formula; space group; system; theory; remark; surface energy per unit area [J m-2]
L-SbOF; Pnma; (001) surface; r2SCAN meta-GGA; -; 0.17
Ba3GaO5; No. 140; (101) face; r2SCAN meta-GGA; -; 0.55
Ag2STeTl2; No. 11; (201) face; r2SCAN meta-GGA; -; 0.25
Au4O5W; No. 79; (101) face; r2SCAN+U; -; 0.58
BBe3CuS5; No. 20; (111) face; r2SCAN meta-GGA; may be polar; 0.72
Ni5Si3; C2/c; (30-1) surface, no spin; r2SCAN meta-GGA; -; 1.89
F5NOSi; No. 1; (11-1) face; r2SCAN+rVV10; may be polar; 0.23
Ta5W4B2; P4/mbm; (110) surface; r2SCAN meta-GGA; -; 3.11
Rb2Cu2TiS4; P42/mcm; (100) surface; r2SCAN meta-GGA; -; 0.46
RhIrSe3; R3c; (01-12) surface; r2SCAN+rVV10; -; 0.95
La2O2Zn; No. 139; (103) face; r2SCAN meta-GGA; -; 0.65
SnTe; No. 186; (11-21) face; r2SCAN+rVV10; -; 0.43